DFT-PBEsol gives the loosely packed step along the [11-2] direction on the (111) facet of CoSi2 (fluorite phase, average over 8-coordinate Si atoms (bond cutoff 2.76 Å) on the unreconstructed (375) vicinal surface, steps one trilayer high, 9.4 Å wide terraces capped by a full Si–Co–Si trilayer, edge termination favoured by PBEsol at midpoint chemical potentials, Si-rich by 1 atom per repeat compared with crystal and terraces, with minimum coordination 5 at Si) a z − z_bulk (z along the outward normal of the vicinal surface) of 0.02 Å and an average bond length change relative to bulk of -0.2 %.
DFT-PBEsol predicts that a kink in the step along [1-11] on the (110) surface of Mo in Im-3m (unreconstructed, from the vicinal (17 14 -5) surface with kinks 11.7 Å apart and terraces 9.1 Å wide, for the Mo atom with 9 neighbours within 3.25 Å) has a z − z_bulk (z along the outward normal of the vicinal surface) of -0.16 Å, an average bond length change relative to bulk of -1.9 % and an occupied d-band center relative to the Fermi level of -2.33 eV.
DFT-PBEsol predicts that the surface step with line direction [1-10] on the (110) plane of NiAl in Pm-3m (unreconstructed single-layer step, vicinal (2 2 -1) surface, terrace width 5.7 Å, second most stable edge termination in PBEsol at mid-range chemical potentials, lowest-coordinated atom Ni (CN 7), deficit of 0.5 Al atoms per period relative to bulk and terraces, for the Ni atom with CN 13 (cutoff 2.98 Å)) has a z − z_bulk (z along the outward normal of the vicinal surface) of 0.06 Å, an average bond length change relative to bulk of -0.1 % and an occupied d-band center relative to the Fermi level of -2.09 eV.
DFT (r2SCAN) predicts that a (1 1 1) slab of TiC in Fm-3m (outermost Ti atom on the Ti-terminated side of a relaxed C/Ti-terminated slab, 17.5 Å thick, 1×1 surface cell, interlayer spacing 1.25 Å at the cut) (remark: r2SCAN probably overstates the clean faces' magnetism) has an atomic displacement along the outward surface normal from the bulk-truncated position of -0.13 Å, a lateral displacement relative to the bulk-terminated position of 0.00 Å, a partial charge from Bader analysis of 1.21 e, a shortest titanium-carbon distance of 2.058 Å and an on-site magnetic moment m of 0.75 μB.